DFT results

Ti3Zn [Pm-3m] by PBEsol+DMFT => calculated Eg 0.00 eV
Ba3STeSe [P2/m], 1:1 superlattice by r²SCAN => calculated Eg 2.11 eV